Calculated properties

Q: What does GGA-PBE give for FeCoNi2Si8 (iron cobalt nickel silicide) (Cm)?
A: The mean distance d_avg of the 8 nearest atoms from the Fe site is 2.313 Å.